Simulation summary

Q: What does PET-MAD-S 1.6 (machine-learned potential) give for F1 Se1 Tl3 [No. 11]?
A: The Voigt–Reuss–Hill shear modulus is 4.52 GPa, the Young's modulus E in the Hill approximation is 12.39 GPa, the Poisson's ratio (Voigt–Reuss–Hill average) is 0.369, the polycrystalline P-wave velocity is 1.634 km s⁻¹, the transverse sound velocity vt of the polycrystalline aggregate is 0.744 km s⁻¹ and the elastic Debye temperature θD is 81.36 K.

Task: estimate the r2SCAN result for Al4 Co2 Ta1 Ti1 [No. 99].
Answer: average DOS within approximately ±0.4 eV of the Fermi level 0.620 states/eV per atom

Task: estimate the HSE06 result for Te_Pb (q = 0) in Cd1 Pb2 Te3 [No. 71] (30-atom host supercell).
Answer: theoretical highest occupied to lowest unoccupied eigenvalue gap 0.000 eV

Task: estimate the r²SCAN+rVV10 result for Mo4 S1 Se5 Te2 [No. 1].
Answer: lattice parameter a 3.345 angstrom, lattice constant b 5.793 angstrom and unit-cell edge length c 13.71 angstrom

Task: estimate the HSE06+D3(BJ) result for H2VSeO5 [P-1] (remark: doubtful).
Answer: theoretical maximum gap around the Fermi energy 3.319 eV

Task: estimate the HISS result for Ge4 Ni1 Pt3 Ti4 [No. 160].
Answer: theoretical maximum gap around the Fermi energy 1.274 eV and theoretical highest occupied to lowest unoccupied eigenvalue gap 1.274 eV

Task: estimate the r²SCAN+SOC result for N7 Nb2 Ti3 W2 [No. 156].
Answer: average DOS within approximately ±0.4 eV of the Fermi level 0.358 states/eV per atom

Task: estimate the HSE12s result for Mg_Si in orthorhombic PtSi (1-in-16 replacement).
Answer: average DOS within approximately ±0.4 eV of the Fermi level 0.185 states/eV per atom

Q: What does r2SCAN give for a neutral H interstitial in Ca2Ir3Si [R-3m] (24-atom cell)?
A: The average DOS within approximately ±0.4 eV of the Fermi level is 0.535 states/eV per atom.

Task: estimate the PBEsol result for Cu1 In2 Sb2 [No. 14].
Answer: average DOS within approximately ±0.2 eV of the Fermi level 0.372 states/eV per atom, Voigt–Reuss–Hill shear modulus 16.89 GPa, Young's modulus E in the Hill approximation 46.07 GPa, Poisson's ratio (Voigt–Reuss–Hill average) 0.364, polycrystalline P-wave velocity 3.230 km s⁻¹ and transverse sound velocity vt of the polycrystalline aggregate 1.493 km s⁻¹

Task: estimate the LDA result for Li4CuNCl2 [Immm].
Answer: bulk modulus K 45 GPa

Task: estimate the HSE06 result for Fe1 Ni1 [No. 10].
Answer: average DOS within approximately ±0.4 eV of the Fermi level 0.410 states/eV per atom, spin polarization ratio near the Fermi energy -45.37 % and maximum spin magnetic moment on a single atom 3.156 μB
Experiment gives Fe0.5Ni0.5 (alloy, Fm-3m) an ordered moment of 2.6 μB (for Fe, neutron diffraction and magnetometry).

Q: What does LAK give for Va_Ge (q = 0) (site 4 of 4) in Ge4 Si5 Sn3 [No. 1] (24-atom host supercell)?
A: The average DOS within approximately ±0.4 eV of the Fermi level is 0.176 states/eV per atom.

Q: What does r2SCAN give for Pb substituting for Ga (site 5 of 7) in Ga7As3Sb4 [Cm] (1 in 21)?
A: The energy of substitution is 1.59 eV.

Task: estimate the r²SCAN+SOC result for Ta_Ti in Hf1 Si4 Ti1 W2 [No. 6] (1-in-4 replacement).
Answer: average DOS within approximately ±0.4 eV of the Fermi level 0.354 states/eV per atom

Q: What does PBEsol give for BaCoRhGe2 [I-4m2]?
A: The lowest zone-center optical phonon frequency (negative if imaginary) is 101.9 cm-1.

Task: estimate the vdW-DF3-opt2 result for Va_Ti (q = 0) in Al3 Ti1 Zr2 [No. 194] (36-atom host supercell) (remark: doubtful: the average over energy may be far from the value at the Fermi level itself, and can even change the other way).
Answer: average DOS within approximately ±0.4 eV of the Fermi level 0.882 states/eV per atom

Q: What does AM05 give for a neutral P vacancy in KInP [C2/m] (36-atom cell, from the pure elements) (remark: doubtful: it includes the strain energy of another functional's geometry)?
A: The formation enthalpy is 1.85 eV.

Q: What does r²SCAN+rVV10 give for H_i (q = 0) in Cl6 Na2 Pb1 Sr1 [No. 146] (40-atom host supercell)?
A: The theoretical maximum gap around the Fermi energy is 3.414 eV and the theoretical highest occupied to lowest unoccupied eigenvalue gap is 1.239 eV.

Task: estimate the r2SCAN result for the (0001) Cu2 Ir1 Mg4 surface [No. 166] (14.1 Å thin film).
Answer: average DOS within approximately ±0.2 eV of the Fermi level 0.538 states/eV per atom

Task: estimate the TM result for Nb_Ta (q = 0) in Al2 Nb1 Ta1 [No. 123] (32-atom host supercell).
Answer: average DOS within approximately ±0.4 eV of the Fermi level 0.489 states/eV per atom

Q: What does r2SCAN give for the (110) Ag1 Mg1 Pd1 Zr1 surface [No. 216] (9.3 Å thin film)?
A: The mean distance to the closest neighbouring atom is 2.672 angstrom, the slab thickness between the outermost nuclei is 8.168 angstrom and the closest atom–atom distance is 2.544 angstrom.

Task: estimate the BEEF-vdW result for Ag_Zn in Fe4 Ti1 Zn1 [No. 216] (1-in-4 replacement) (remark: doubtful).
Answer: average DOS within approximately ±0.4 eV of the Fermi level 0.903 states/eV per atom, spin polarization ratio near the Fermi energy -20.00 %, total magnetic moment per cell 25.68 μB and maximum spin magnetic moment on a single atom 1.938 μB

Task: estimate the PBEsol result for the (100) Co1 Ir2 Ni1 surface [No. 119] (3.6 Å thin film).
Answer: surface energy σ 2.95 J/m2

Task: estimate the HSE06 result for As4 Ga6 In1 P3 [No. 1].
Answer: theoretical maximum gap around the Fermi energy 1.582 eV and theoretical highest occupied to lowest unoccupied eigenvalue gap 1.582 eV

Q: What does PBEsol give for Pb2 Se1 Te1 [No. 74]?
A: The enthalpy of formation is -0.48 eV/atom.

Q: What does PBEsol give for Mn_Fe in Fe1 Ni1 Pt2 [No. 123] (1-in-8 replacement)?
A: The energy of substitution is -0.38 eV.

Task: estimate the LAK result for Ag_Ge in chalcopyrite CdGeAs2 (1-in-8 replacement) (remark: doubtful: it includes the strain energy of another functional's geometry).
Answer: energy of substitution 2.22 eV

Q: What does HSE06 give for S_F (next to 1 Zn) in F4 Fr2 Zn1 [No. 139] (1-in-20 replacement)?
A: The total magnetic moment per cell is 1 μB.

Q: What does r2SCAN give for Al_Pt (12-fold site) in P1 Pt3 Sr1 [No. 12] (1-in-18 replacement)?
A: The energy of substitution is 0.11 eV.

Task: estimate the SG4 result for H_O (next to 1 Ru) in layered perovskite Sr2RuO4 (1-in-20 replacement) (remark: doubtful: the average over energy may be far from the value at the Fermi level itself, and can even change the other way).
Answer: average DOS within approximately ±0.4 eV of the Fermi level 0.474 states/eV per atom

Task: estimate the PBEsol result for the (10-10) surface of Ga2AlAs3 [P31m] (18.0 Å film).
Answer: ionization potential 5.01 eV